1. monoclinic AgCdInS₃ (Cm, #8): r²SCAN+rVV10 C46 -5.7 GPa
2. Sr2VF7 (P21/c): r²SCAN+U C44 43.3 GPa, C55 45.8 GPa, C66 45.6 GPa, C15 -2.0 GPa, C25 -1.0 GPa, C35 2.5 GPa
3. Zr2RhIr (Pm): DFT (r2SCAN) C46 -3.7 GPa
4. monoclinic Cs₂Rb₃IO₆ (C2/m, #12): DFT (r2SCAN) C11 67.5 GPa, C12 31.4 GPa, C13 23.2 GPa, C22 67.0 GPa, C23 13.2 GPa, C33 80.3 GPa
5. tetragonal SrPdAgSb₂ (P4/nmm, #129): DFT (r2SCAN) C11 95.2 GPa, C12 49.5 GPa, C13 59.9 GPa, C33 102 GPa, C44 23.4 GPa, C66 20.8 GPa
6. 51R-SiC: DFT (r2SCAN) C11 524 GPa, C12 110 GPa, C13 51.6 GPa, C33 575 GPa, C44 174 GPa, C14 3.2 GPa
7. triclinic Ba₂Cu₃MgF₁₄ (P1̄, #2): DFT (r2SCAN) C44 29.9 GPa, C55 28.4 GPa, C66 17.0 GPa, C14 -2.4 GPa, C15 -0.4 GPa, C16 -6.1 GPa
8. Ca3Ir4Al7 (C2/m): DFT (r2SCAN) C11 153 GPa, C12 78.9 GPa, C13 61.9 GPa, C22 165 GPa, C23 78.1 GPa, C33 153 GPa
9. monoclinic Bi₂(SeO₃)₂(SeO₄) (C2/c, #15): DFT (r2SCAN) C44 31.7 GPa, C55 25.5 GPa, C66 14.0 GPa, C15 2.5 GPa, C25 -7.2 GPa, C35 8.8 GPa
10. tetragonal Ca₂MgAu₃Al₄ (P4̄m2, #115): DFT (r2SCAN) C11 93.0 GPa, C12 62.2 GPa, C13 71.1 GPa, C33 105 GPa, C44 33.1 GPa, C66 34.6 GPa
11. rhombohedral CuAu₄Zn₂Al (R3̄m, #166): DFT (r2SCAN) C11 204 GPa, C12 122 GPa, C13 101 GPa, C33 212 GPa, C44 22.0 GPa, C14 -24.8 GPa
12. monoclinic Nb₃Te₂ (P2₁/m, #11): DFT (r2SCAN) C46 7.0 GPa